First-principles data

At the harmonic transition-state theory on RPBE//rev-vdW-DF2 level, the reaction Ru(chd)* → Ru* + chd* on Ru(10-15) (chd: 1,3-cyclohexadiene) shows a log10 of the forward rate constant in s⁻¹ (200 °C) of 7.1, a log10 of the forward rate constant in s⁻¹ (300 °C) of 8.2, a log10 of the forward rate constant in s⁻¹ (400 °C) of 8.9 and a log10 of the backward rate constant in s⁻¹ (300 °C, per site at unit coverages) of 7.6.

According to harmonic transition-state theory on optB88-vdW//rev-vdW-DF2, the loss of one I atom from adsorbed CoI₂ to the Co/Si-terminated CoSi(100) surface, leaving CoI* and I* (remark: the same calculation in rev-vdW-DF2 missed its lab check on barriers) has a log10 of the forward rate constant in s⁻¹ (200 °C) of 5.5, a log10 of the forward rate constant in s⁻¹ (300 °C) of 6.7, a log10 of the forward rate constant in s⁻¹ (400 °C) of 7.6 and a log10 of the backward rate constant in s⁻¹ (300 °C, per site at unit coverages) of 11.2.

At the harmonic transition-state theory on r2SCAN+rVV10//rev-vdW-DF2 level, CH₂CCH* → CH₂CC* + H* on Mo(111) (remark: the same calculation in rev-vdW-DF2 missed its lab check on barriers) shows a log10 of the forward rate constant in s⁻¹ (200 °C) of 8.6, a log10 of the forward rate constant in s⁻¹ (300 °C) of 9.4, a log10 of the forward rate constant in s⁻¹ (400 °C) of 10.1 and a log10 of the backward rate constant in s⁻¹ (300 °C, per site at unit coverages) of 4.8.

At the harmonic transition-state theory on r2SCAN+rVV10//rev-vdW-DF2 level, the reaction RhCp(CO)2* → Rh(cyclo[CCHCHCHCH])(CO)2* + H* on Rh(111) precovered with 12.7 H per nm² (1.57 nm² cell) (remark: the same calculation in rev-vdW-DF2 missed its lab check on clean surfaces' barriers; the slab's lower magnetic state isn't used; may be too fast, as any rise to the separated fragments isn't counted) shows a log10 of the forward rate constant in s⁻¹ (200 °C) of 1.0, a log10 of the forward rate constant in s⁻¹ (300 °C) of 3.1, a log10 of the forward rate constant in s⁻¹ (400 °C) of 4.6 and a log10 of the reaction probability per collision from the gas (300 °C, if the layer doesn't block it) of 0.0.

At the harmonic transition-state theory on rev-vdW-DF2 level, the reaction cyclo[CH(SiH3)CHCHCHCH]* → cyclo[CH(SiH2)CHCHCHCH]* + H* on Si-terminated hexagonal MoSi2(10-11) (remark: this method missed its lab check on barriers; the saddle is mainly another motion than the bond's breaking) shows a log10 of the forward rate constant in s⁻¹ (200 °C) of 5.7, a log10 of the forward rate constant in s⁻¹ (300 °C) of 6.7, a log10 of the forward rate constant in s⁻¹ (400 °C) of 7.4, a log10 of the backward rate constant in s⁻¹ (300 °C, per site at unit coverages) of -1.1 and a log10 of the reaction probability per collision from the gas (300 °C) of -1.3.

According to harmonic transition-state theory on rev-vdW-DF2, the reaction PF2* → PF* + F* on Ir(111) (remark: this method missed its lab check on barriers) has a log10 of the forward rate constant in s⁻¹ (200 °C) of 2.7, a log10 of the forward rate constant in s⁻¹ (300 °C) of 4.5, a log10 of the forward rate constant in s⁻¹ (400 °C) of 5.8 and a log10 of the backward rate constant in s⁻¹ (300 °C, per site at unit coverages) of 9.0.

According to harmonic transition-state theory on r2SCAN+rVV10//rev-vdW-DF2, the reaction Ti(CH3CH(CH3)OH)(CH3CH(CH3)O)3N* → Ti(CH3CH(CH3)O)3N* + CH3CH(CH3)OH* on N/Ti-terminated TiN(100) (remark: the same calculation in rev-vdW-DF2 missed its lab check on barriers) has a log10 of the forward rate constant in s⁻¹ (200 °C) of 7.4, a log10 of the forward rate constant in s⁻¹ (300 °C) of 8.5, a log10 of the forward rate constant in s⁻¹ (400 °C) of 9.2 and a log10 of the backward rate constant in s⁻¹ (300 °C, per site at unit coverages) of 7.9.

According to harmonic transition-state theory on optB88-vdW//rev-vdW-DF2, the NiSi(010) surface step PF₂(ad) → PF(ad) + F(ad) (Ni/Si-terminated, cell edges b < a < c) (remark: the same calculation in rev-vdW-DF2 missed its lab check on barriers) has a log10 of the forward rate constant in s⁻¹ (200 °C) of 10.6, a log10 of the forward rate constant in s⁻¹ (300 °C) of 11.0, a log10 of the forward rate constant in s⁻¹ (400 °C) of 11.2 and a log10 of the backward rate constant in s⁻¹ (300 °C, per site at unit coverages) of -0.5.

At the harmonic transition-state theory on RPBE//rev-vdW-DF2 level, the reaction Ni(tmeda)Cl2* → Ni(CH3N(CH3)CH2CHN(CH3)CH3)Cl2* + H* on Ni-terminated δ-Ni2Si(100) (axes b < a < c) (tmeda: tetramethylethylenediamine) (remark: may be bound too weakly, as this method favours another spin) shows a log10 of the forward rate constant in s⁻¹ (200 °C) of 5.7, a log10 of the forward rate constant in s⁻¹ (300 °C) of 7.3, a log10 of the forward rate constant in s⁻¹ (400 °C) of 8.4, a log10 of the backward rate constant in s⁻¹ (300 °C, per site at unit coverages) of 3.5 and a log10 of the reaction probability per collision from the gas (300 °C) of -3.3.

At the harmonic transition-state theory on RPBE//rev-vdW-DF2 level, the reaction Ru(tmm)(CO)2* → Ru(CO)2* + tmm* on Al-terminated RuAl(100) (tmm: trimethylenemethane) (remark: a bond is so stretched that an adsorbate may be little more than its pieces) shows a log10 of the forward rate constant in s⁻¹ (200 °C) of 10.4, a log10 of the forward rate constant in s⁻¹ (300 °C) of 10.9 and a log10 of the forward rate constant in s⁻¹ (400 °C) of 11.3.

According to harmonic transition-state theory on optB88-vdW//rev-vdW-DF2, the reaction Ta(CH3O)5* + H* → Ta(CH3O)4* + CH3OH* on Si-terminated TaSi2(10-12) (remark: the same calculation in rev-vdW-DF2 missed its lab check on barriers; the saddle is only one stage's, and another may be higher; DFT didn't follow the whole path) has a log10 of the forward rate constant in s⁻¹ (200 °C, per site at unit coverages) of -4.1, a log10 of the forward rate constant in s⁻¹ (300 °C, per site at unit coverages) of -1.2, a log10 of the forward rate constant in s⁻¹ (400 °C, per site at unit coverages) of 0.9 and a log10 of the backward rate constant in s⁻¹ (300 °C, per site at unit coverages) of -0.1.

According to harmonic transition-state theory on rev-vdW-DF2, the reaction Al(CH3)2Cl* → Al(CH3)Cl* + CH3* on Al-terminated θ-CuAl2(001) precovered with 6.8 CH3 per nm² (1.46 nm² cell) (remark: this method missed its lab check on clean surfaces' barriers; the surface itself rearranges; the layer rearranges into a higher form than its reference, and a lower one may exist; may be too fast, as any rise to the separated fragments isn't counted) has a log10 of the forward rate constant in s⁻¹ (200 °C) of -3.1, a log10 of the forward rate constant in s⁻¹ (300 °C) of -0.8, a log10 of the forward rate constant in s⁻¹ (400 °C) of 0.8 and a log10 of the reaction probability per collision from the gas (300 °C, if the layer doesn't block it) of -13.5.